DFT results

- CeO$_2$ in P4$_2$/mnm, No. 136: PBEsol static relative permittivity 26 [expt.: CeO2 (Fm-3m): static permittivity = 26 (bulk)]